Calculated properties

LDA predicts that AlMgY (P-62m) has a net magnetic moment μ of 0.00 μB/atom. r2SCAN gives FeB-type hafnium monosilicide (Pnma) a net magnetic moment μ of 0.00 μB/atom. r2SCAN predicts that Rh2LaGe2 (I4/mmm) has a net magnetic moment μ of 0.00 μB/atom. r2SCAN+D4 gives HgCuSBr (Pmn2_1) a net magnetic moment μ of 0.00 μB/atom. r2SCAN gives TlAuNa4 (Fmmm) a net magnetic moment μ of 0.00 μB/atom. r2SCAN predicts that CuGaCl4 (P-42c) has a net magnetic moment μ of 0.00 μB/atom. r2SCAN gives Rb2TlI2Br (P-3m1) a net magnetic moment μ of 0.00 μB/atom. r2SCAN gives Sm2WSiO8 (I-4) (remark: 4f moments left out) a net magnetic moment μ of 0.00 μB/atom.